Simulation summary

post-reaction complex for the gas-phase ligand metathesis NiCl₂ + AlI₃ → NiClI + AlClI₂, S = 1 | ωB97X-V | distance between the Ni and Cl atoms whose bond is broken in the reaction 2.42 angstrom | Mayer bond order (MBO) of the Ni–Cl bond cleaved during the reaction 0.46 | distance between the Al and I atoms whose bond is broken in the reaction 5.14 angstrom | Mayer bond order (MBO) of the Al–I bond cleaved during the reaction 0.00 | nickel–iodine distance for the bond that the reaction forms 2.41 angstrom | Mayer bond index of the Ni-I bond that the reaction creates 1.27